Compound; Symmetry; Functional; Remark; Energy per atom referenced to the Pnma structure [meV/atom]
intermetallic YNi; No. 221; PET-OMat-S (machine-learned potential); -; 62.78
magnesium orthosilicate; No. 55; PBE+D3; doubtful: it includes the strain energy of another functional's geometry; 148.9
WC-type zirconium monotelluride; -; optB86b-vdW; -; -29.34
PtSi; Fm-3m; GGA-PBEsol; doubtful: it includes the strain energy of another functional's geometry; 372.8
anatase-type ZrO2; I41/amd; GGA-PBE; -; -110.1
calcium fluoride; No. 136; PET-MAD-S 1.6+D3(BJ) (machine-learned potential); -; 73.12
zirconium monosilicide; No. 216; vdW-DF-cx; -; 1488
nickel monosilicide; No. 59; GGA-PBE; doubtful: it includes the strain energy of another functional's geometry; 51.74
lithium tantalate; No. 127; SevenNet-l3i5 (machine-learned potential); -; -18.42
nickel germanide; No. 194; LAK; doubtful: it includes the strain energy of another functional's geometry; 47.56
tin monosulfide; No. 194; PET-MAD-S 1.6 (machine-learned potential); doubtful: it includes the strain energy of another functional's geometry; 157.4
AgTe; P63mc; SCAN; doubtful: it includes the strain energy of another functional's geometry; 142.1